First-principles data

PBEsol on r²SCAN geometries gives an extra Co atom in hydrogenated amorphous silicon carbonitride (SiCN:H) with 21% H (charge 0, mean over cells) (remark: not checked against measurements; the glass is a bond-switching model; the guest binds to a flaw of the glass in some cells; charge or spin leaves the guest in some cells) an effective migration barrier over 10 Å, measured from the lowest site of 2.90 eV.
LAK on r²SCAN+rVV10 geometries predicts that γ-InSe (R3m) doped with Br on 6.25% of the Se sites (1.1×10²¹ cm⁻³) (bulk layered host, neutral dopant superlattice, site next to 3 In on the +z side of its layer, pristine r2SCAN+rVV10 lattice constants, dopant site symmetry 3m, without spin-orbit coupling) (remark: not checked against measurements; another form is close in energy, and other methods may prefer it; its carriers are neither clearly free nor bound) has a ΔE_VBM (doped minus undoped, host cores aligned) of -0.103 eV, an unfolded weight at the valence band edge Ev of 96 %, a Br contribution to the valence band maximum of 1.8 % and an exchange splitting of the valence band maximum (minority minus majority spin) of 0.028 eV.
LAK on r²SCAN geometries predicts that a Zn atom (bonded to 4 O; 2.34 Å from the defect) at interstitial H (charge -1; as a hydroxyl; nearest metals Zn at 2.3 Å, Zn at 2.4 Å, Zn at 2.4 Å, Zn at 2.7 Å and Ga at 2.9 Å) in amorphous ternary oxide containing gallium and zinc in a mole ratio of 1 to 2 (remark: such values missed their lab check; a learned potential made the glass; it may ionize in a larger cell; metals trap two of the electrons, and in HSE06 such forms are almost never as stable as charge +1; includes a lasting rearrangement of the glass) has an electric quadrupole interaction constant C_Q(⁶⁷Zn) of 19.4 MHz.
PBEsol predicts that a single Y adatom on monolayer WSe2 (remark: the same calculation in r2SCAN+rVV10 missed its lab check on metal adatoms; a closer site of lower spin may have been missed) has an adsorption energy relative to the free atom (negative = bound) of -1.869 eV.
PBEsol on rescaled r²SCAN geometries predicts that an unsupported 3.96-nm-thick nanosheet with (010) faces, made of zirconium disilicide (ZrSi₂) [Cmcm] (26 atomic layers, Si termination top and bottom, bulk-truncated d12(Si–Zr) = 2.14 Å) has a density of states at the Fermi level of 0.323 states/(eV atom).
RPBE//rev-vdW-DF2 gives the elementary step Si₃H₈* → SiH₃SiH₂SiH₂* + H* on the Si termination of NbSi₂(101̄2) at 5.2 nm⁻² I precoverage (slab cell with a surface area of 1.53 nm²) (remark: an adsorbed state may be short-lived; the surface itself rearranges; the layer rearranges into a higher form than its reference, and a lower one may exist; no saddle, as the path falls straight to the products; the reactant is unbound in this method, so this means little) an activation energy along the proposed path, from the adsorbed reactant of 0.07 eV.
PBEsol on HSE06 geometries gives Si_B in boron nitride (BN) [F4̄3m] (charge 0, spin 1/2, about C3v symmetry, nucleus: Si with 4 N at 1.68 to 1.69 Å, part of the defect and with the most spin) (remark: this charge is never the stable one; the cell is far too small for this state; the isotropic part lacks core polarization) a Fermi-contact hyperfine coupling a for silicon-29 of -6.82 MHz and an axial component b of the ²⁹Si hyperfine tensor (A∥ = a + 2b) of -4.17 MHz.
PBEsol ΔSCF on r²SCAN geometries gives Al on C's site next to Mg on C's site in C [Fd-3m] (charge -1, atom: Mg with 9 C at 1.82 to 2.10 Å and 1 Al at 2.19 Å, part of the defect) (remark: such values missed their lab check, which had only other elements; one k-point can split like atoms by about 0.3 eV; the frozen core may make Mg's shifts 10 to 20% too large) a Mg 2p core-level binding energy shift relative to substitutional Mg on the C site in charge state -2 of 3.57 eV.
r²SCAN ΔSCF on r²SCAN+rVV10 geometries gives an O atom (in C12H10Co2O6; bonded to C, and to Al of the surface; O-C 1.19 Å, O-surface Al 2.02 Å) of reacted dicobalt hexacarbonyl tert-butylacetylene (rearranged) on bare AlN(10-10) (coverage 0.59 per nm²) (remark: its lab check passed, but had no case like this; other products may be lower; less sure, as electrons probably drifted into a level that the hole pulls down) an EB(O 1s) (adsorbate-free surface E_vac = 0, calibrated to one experimental line) of 538.73 eV.
PBEsol on rescaled r²SCAN geometries gives an unsupported 0.44-nm-thick nanosheet with (101̄0) faces, made of Pd₂Al₃ intermetallic [P3̄m1] (4 atomic layers, Al-terminated on both sides, T = 300 K, transport along [0001]) (remark: not checked against measurements; very sensitive to the Fermi level) a Sharvin conductance per width GSh/W at a Fermi-level offset of -0.2 eV of 1.04 G₀/nm, a Sharvin conductance per width GSh/W at a Fermi-level offset of -0.1 eV of 0.777 G₀/nm, a Sharvin conductance per width GSh/W at a Fermi-level offset of +0.1 eV of 1.77 G₀/nm and a Sharvin conductance per width GSh/W at a Fermi-level offset of +0.2 eV of 1.92 G₀/nm.
DD-PBE0 on HSE06 geometries gives Sr_Ga in beta-gallia [C2/m] (charge 0, spin 1/2, on the Ga site with 6 O at a mean 2.00 Å, about C1 symmetry, nucleus: Ga with 4 O at 1.81 to 1.90 Å, 1.9 Å from the atom with the most spin) (remark: a lower, rearranged state exists) a ⁶⁹Ga quadrupole coupling constant of 26.8 MHz and a spin-up minus spin-down electron count in the atom's Voronoi cell of -0.004 electrons.
r²SCAN+rVV10 on rev-vdW-DF2 geometries predicts that an ordered monolayer of the phosphonic acid C12H27O3P (R-PO(OH)2 → RPO3H* + ½ H2, R = dodecyl) on clean Ru(101̄0) (4.36 × 10¹⁴ molecules/cm², 1 per cell) (remark: not checked against measurements) has a reaction energy per molecule relative to the uncoated surface and gas-phase molecules (negative = favorable) of -3.53 eV and a bare-surface work function Φ0 of 4.83 eV.
r2SCAN predicts that an O atom (bonded to 1 Ga and 2 Zn; 3.44 Å from the defect) at an O vacancy holding one H (charge +1; as H on metal; the missing O was bonded to 1 Ga and 3 Zn; nearest metals Zn at 1.9 Å, Zn at 1.9 Å, Ga at 2.0 Å, Zn at 2.4 Å and Zn at 3.7 Å) in amorphous ternary oxide containing gallium and zinc in a mole ratio of 1 to 1 (remark: such values missed their lab check; a learned potential made the glass) has an electric quadrupole coupling constant C_Q of the O-17 nucleus of 5.33 MHz and an asymmetry parameter of the nuclear quadrupole interaction of 0.62.
r2SCAN gives the 102 O atoms in amorphous ternary oxide containing gallium and zinc in a mole ratio of 5 to 1 (quenched sample no. 7, free of defects) (remark: not checked against measurements; a learned potential made the glass) a site-to-site standard deviation of the initial-state oxygen 1s core-level shift of 0.38 eV, a minimum initial-state O 1s binding energy shift relative to the mean of -0.71 eV and a maximum initial-state O 1s binding-energy shift relative to the mean over these atoms of 0.88 eV.
HSE06 on r²SCAN geometries gives silicon on the carbon sublattice at the C core of a basal 30° Shockley partial in carborundum (SiC) [P6₃mc] (4H polytype, Burgers vector 1/3⟨1-100⟩, line along ⟨11-20⟩, glide plane (0001), core structure: glide set, with its core atoms paired along the line, one defect per 12.3 Å of line) (remark: the same calculation in r2SCAN missed its lab check in Si) an Eb to the dislocation (q = 0, Eb > 0 attractive) of 2.25 eV and an Eb to the dislocation (q = +1, Eb > 0 attractive) of 2.82 eV.
DD-PBE0 gives self-trapped holes (a peroxide at charge +2) in amorphous In-Zn oxide (In:Zn = 5:1) (on atoms within a few Å of an O site at the top of the valence band, originally bonded to Zn at 1.94 Å, In at 2.08 Å, In at 2.11 Å, Zn at 2.18 Å) (remark: a learned potential made the glass; not checked against measurements, and a related check on crystals missed; one site in one model) a (+2/0) level's depth below the conduction band minimum of 0.64 eV and a (+2/0) level relative to the valence band maximum of 1.92 eV.